First-principles data

At the PBEsol level, Li3SiF7 (Cm) shows an average first-shell bond length around the Li site of 2.329 Å. According to r²SCAN, Li5HBr3F (Cm) has an average first-shell bond length around the Li site of 2.480 Å. At the r²SCAN level, Ca2Li3Ga (Cm) shows an average first-shell bond length around the Li site of 3.188 Å.